Calculations on VB3 (space group R-3m, no. 166) with PET-OMAD-S (machine-learned potential) yield a volume per atom of 8 Å3/atom.

With EAM (force field), we obtain for Zr2Co2Cu (space group Immm, no. 71) a bulk modulus B0 of 139 GPa.

Calculations on Ni2Ag2SnSb (space group P4mm, no. 99) (constrained to the Ag2Au2SnSb lattice) with OFR2 yield a D(E) averaged from about 0.2 eV below to about 0.2 eV above EF of 0.612 states/eV per atom.

With mBEEF, we obtain for Sn3S4Se2 (space group C2/m, no. 12) (remark: doubtful) an effective mass of electrons of 0.45 m_e.

With PBEsol, we obtain for Ag2HgCl2Br2 (space group C2, no. 5) (sheared by +3.38% between the [001] and [010] axes) a softest optical mode frequency at q = 0 (negative if unstable) of 20.74 cm^-1.

Calculations on VW2N3 (space group R32, no. 155) with HSE12 yield a volume per atom of 9 Å3/atom.

With PBEsol, we obtain for ZrPd3Au2 (space group Cmmm) (-2% biaxial strain in the (001) plane) a calculated band gap of 0.0 eV.

Calculations on Ir2In2B (space group Immm, no. 71) with PBEsol yield a softest optical mode frequency at q = 0 (negative if unstable) of 77.69 cm^-1.

Calculations on Ba2FeLi (space group R3m, no. 160) with PBEsol yield a magnetization M of 0.0 μ_B/atom.

Calculations on NaAgLiRhH6 (space group F-43m) with r2SCAN+D3(BJ)-ATM yield a volume per atom of 9 Å3/atom.

Calculations on Mg2Cd3S5 (space group R3m, no. 160) with r2SCAN (remark: without LO-TO splitting) yield a highest-frequency Γ mode without LO–TO splitting of 393 cm^-1.

Calculations on hcp cobalt (space group P63/mmc, no. 194) (sheared by +4.5% between the [1-100] and [0001] axes) with r2SCAN yield a D(E) averaged from about 0.2 eV below to about 0.2 eV above EF of 0.612 states/eV per atom, an average electron speed at the Fermi level of 4.009 10⁵ m/s and a spin polarization P close to the Fermi level of -59.40 %.

Calculations on YScIn2N4 (space group Pmm2, no. 25) (-2% [001] uniaxial strain) with r2SCAN yield a calculated band gap of 2.0 eV.

Calculations on GaAlAsSb (space group Pmc21, no. 26) (biaxially strained by -0.5% in the (100) plane) with HSE06 yield a first-shell Sb bond distance (max.) of 2.642 Å and an out-of-plane strain ε⊥ for the (100) orientation of 0.300 %.

Calculations on Sc2Ni2Ge (space group Immm) (+2% biaxial strain in the (010) plane) with MS1 yield a D(E) averaged from about 0.2 eV below to about 0.2 eV above EF of 0.660 states/eV per atom.

With r2SCAN, we obtain for Ir2NiAu2 (space group R-3m) (on the lattice of Ir2Cu2Ni) (remark: without LO-TO splitting) a highest-frequency Γ mode without LO–TO splitting of 350 cm^-1.

Calculations on Mg2ZnO3 (space group I4/mmm) (+1.2% uniaxial strain along [110]) with r2SCAN yield a mean transverse strain ε_trans of -0.330 %.

With r2SCAN+rVV10, we obtain for SnGeSe2 (space group Cm, no. 8) a volume per atom of 30 Å3/atom.

With r2SCAN, we obtain for Sc2TeS (space group P63/mmc, no. 194) (biaxially strained by -1.2% in the (0001) plane) a D(E) averaged from about 0.2 eV below to about 0.2 eV above EF of 0.330 states/eV per atom, a strain energy per atom of 2.724 meV per atom and an average in-plane stress (tensile positive) of -1.793 GPa.

With OFR2, we obtain for bixbyite indium oxide (space group Ia-3, no. 206) an E_f of -1.7 eV atom⁻¹. In the lab, it shows a formation enthalpy of -925.79 kJ/mol (cubic, 298.15 K).

Calculations on HfTiNbIn (space group P4mm, no. 99) with HSE06 yield a bulk modulus B0 of 117 GPa.

Calculations on Bi2SO6 (space group C2/c) with HSE06 yield a calculated lowest direct band-gap energy E_dir of 4.341 eV and a hole effective mass (harmonic mean over directions) of 1.278 m_e.

With r2SCAN, we obtain for In3Al2As5 (space group R3m, no. 160) (at 2 GPa) a softest optical mode frequency at q = 0 (negative if unstable) of 34.25 cm^-1.

Calculations on SrIn2P2 (space group R-3m, no. 166) with r2SCAN yield a hole effective mass (harmonic mean over directions) of 0.144 m_e.

With optB88-vdW, we obtain for Zn2BN2Cl (space group C2/c, no. 15) (remark: without LO-TO splitting) a highest-frequency Γ mode without LO–TO splitting of 1681 cm^-1.

With PBEsol, we obtain for 27R-SiC (space group R3m) (+1% uniaxial strain along [0001]) a strain energy per atom of 1.699 meV per atom and a uniaxial normal stress (compression negative) of 5.245 GPa.

With HSE06, we obtain for rock-salt TiC (space group Fm-3m) (-1.5% uniaxial strain along [001]) (remark: without LO-TO splitting) a highest-frequency Γ mode without LO–TO splitting of 571 cm^-1.

With r2SCAN, we obtain for W3Al (space group Pm-3n, no. 223) a D(E) averaged from about 0.2 eV below to about 0.2 eV above EF of 0.390 states/eV per atom, a Hill-averaged shear modulus GH of 154.5 GPa, an isotropic Young's modulus in the Voigt–Reuss–Hill (VRH) scheme of 389.1 GPa, an elastic stiffness coefficient c11 of 547.4 GPa, an elastic stiffness coefficient c12 of 130.5 GPa and an elastic stiffness coefficient c44 of 126.2 GPa.

With r2SCAN, we obtain for antiperovskite Cr3GaN (space group Pm-3m) (remark: without LO-TO splitting) a highest-frequency Γ mode without LO–TO splitting of 696 cm^-1.

With N12, we obtain for AlN (aluminum nitride) (space group Fm-3m, no. 225) (biaxially strained by -0.5% in the (111) plane) a strain energy per atom of 1.002 meV per atom and an average in-plane stress (tensile positive) of -3.840 GPa.

Calculations on CrMo2Fe6Si3 (space group Immm, no. 71) with PBEsol+DMFT yield a largest long-lived d-shell local moment in the paramagnetic state of 1.935 μ_B and a largest unscreened (instantaneous) d-shell local moment of 2.613 μ_B.

Calculations on Pd3Ag (space group I4/mmm, no. 139) with EAM (force field) yield a volume per atom of 15 Å3/atom.